With HSE06 on r2SCAN geometries, we obtain for an In atom (bonded to 6 O at 2.07 to 2.37 Å) in amorphous InGaZnO4 (defect-free, quenched sample 4) (remark: such values missed their lab check, which had only other elements; a learned potential made the glass) a ¹¹⁵In NQCC (C_Q) of -113 MHz.